1. C13H12N4O3S in P2_1/m: r²SCAN+rVV10 electron mass (along b) 14 m_e, electron mass (along a) 17 m_e
2. NiIr2 in Cm, 193Ir Mössbauer spectrum: DFT (r2SCAN) mean isomer shift against Ir metal 0.41 mm/s
3. ordered Ga0.5Al0.5 in C2/m: DFT (r2SCAN) reflectance (450 nm) 93 %, reflectance (550 nm) 94 %, reflectance (633 nm) 94 %, reflectance (650 nm) 94 %
4. Pm3FeO6 in Cmc21: r²SCAN+U electrons per atom (filled shells, Pm 5d) 1.2, band centre from the valence band top (filled shells, Pm 5d) -2.35 eV, electrons per atom (filled shells, Fe 3d) 5.7, band centre from the valence band top (filled shells, Fe 3d) -4.89 eV, electrons per atom (filled shells, O 2p) 4.9, band centre from the valence band top (filled shells, O 2p) -1.82 eV
5. BaPdO3 in C2/m: DFT (r2SCAN) electron mass (along b) 2.2 m_e, electron mass (at 16° from [10−1]) 3.3 m_e, electron mass (at 8° from [101]) 6.0 m_e
6. Zr4NbNi5Sn5 in R3m: DFT (r2SCAN) field gradient Vzz (Nb) -1.98 ×10²¹ V/m², field gradient's asymmetry (Nb) 0.00, quadrupole coupling size (Nb) 15.3 MHz, highest NQR line (Nb) 2.55 MHz
7. CaFeSbO5 in C2/c: r²SCAN+U largest spin moment within a sphere 3.77 μB
8. K2NaVCl6 in Fm-3m: r²SCAN+U+rVV10 shifted to the HSE06 gap refractive index at long wavelengths 1.70, electronic permittivity 2.88, refractive index at 589 nm 1.73, Abbe number 28, onset of direct absorption at 1 per μm 3.14 eV, calculated onset above band gap 0.18 eV
9. MgPd6Pt5 in Cmmm: DFT (r2SCAN) volume 15.1 Å³ per atom
10. RbK2AgBr4 in Cmcm: hybrid DFT (HSE06) calculated least direct gap 4.22 eV, calculated band gap with spin-orbit coupling 4.16 eV
11. BeGeP2 in I-42d: DFT (r2SCAN) bulk modulus 91 GPa
12. SrPrCuSe3 in Pnma: r²SCAN+rVV10 shifted to the HSE06 gap (remark: 4f levels left out) calculated onset above band gap 0.47 eV, onset of direct absorption at 10 per μm 3.33 eV, direct absorption at 589 nm 0.22 per μm, efficiency of an ideal solar cell 0.5 μm thick by direct absorption 13.9 %
13. Rb2Sn2Ge2O7 in P-3m1: DFT (r2SCAN) hole mass (in the ab plane) 3.6 m_e, hole mass (along c) 1.7 m_e
14. HfV6Ga6 in Immm: DFT (r2SCAN) mean Bader basin volume (Hf) 15.6 Å³, mean Bader basin volume (V) 12.0 Å³, mean Bader basin volume (Ga) 19.0 Å³
15. Y4Pd in I-42d: DFT (r2SCAN) magnetisation 0.15 T, spin polarisation at Fermi level 31 %
16. alpha-sodium manganese(III) oxide in C2/m: r²SCAN+U elastic constant (C11) 149 GPa, elastic constant (C12) 64.8 GPa, elastic constant (C13) 45.9 GPa, elastic constant (C22) 348 GPa, elastic constant (C23) 57.3 GPa, elastic constant (C33) 192 GPa